Q: What does r²SCAN give for an unsaturated Ga bond with As_2O back-bonds near the interface of Al2O3 on cation-terminated In0.5Ga0.5As(001) (0.5 Å into the In0.5Ga0.5As from interface 1, the upper cation-terminated (001) face of In0.5Ga0.5As against Al2O3, total charge 0, reaction: Ga-H → bare Ga + H in a nearby bond) (remark: one path at one site in one model; the bonds that change differ from those named; the products have a lower arrangement; only H's modes are counted; not checked against measurements)?
A: The ZPE correction to the forward barrier (H) is -0.056 eV, the zero-point vibrational energy (ZPVE) correction to the forward barrier height, deuterium case is -0.040 eV, the zero-point correction to the reverse barrier with hydrogen is -0.049 eV, the ZPE correction to the reverse activation energy (D) is -0.034 eV, the reaction ZPE change, products minus reactants, with ¹H is -0.008 eV and the ΔE_ZPE (reaction, D) is -0.005 eV.

Task: estimate the B2GP-PLYP-D3(BJ)//ωB97X-D3(BJ) result for gaseous CF3CHFCHF2 (name: 1,1,1,2,3,3-hexafluoropropane).
Answer: vertical ionization energy 13.03 eV and adiabatic ionisation potential (AIP) 11.84 eV

Task: estimate the transition-state theory on r²SCAN+rVV10 result for tricarbonyl(cycloheptatriene)molybdenum adsorbed on a full inhibitor layer of aniline (bound by aniline → C6H6N* + ½ H2; 2.6 per nm²), less one molecule per cell, on bare Mo(110) (1.54 nm² cell, gas at 10 Pa) (remark: not checked against measurements; the adsorbed molecule has taken so much charge that it has all but reacted; with estimated vibrations).
Answer: log10(equilibrium coverage) of the molecularly adsorbed species at 250 °C, as a fraction of sites and with reactions neglected 0.0

Task: estimate the r²SCAN result for tetragonal (P42/nmc) Hf0.5Zr0.5O2 co-doped with 6.25 at.% Al and 6.25 at.% Ta (cation basis) (clamped to the polar phase's (001) plane at -2% biaxial strain, in its own lowest orientation, one quasi-random Hf14Zr14Al2Ta2O64 cell) (remark: not checked against measurements; the tetragonal cell is distorted, and is tetragonal only on average).
Answer: pseudocubic lattice parameter, shortest axis 4.910 Å, intermediate axis length of the pseudocubic unit cell 5.168 Å and maximum pseudocubic lattice parameter 5.285 Å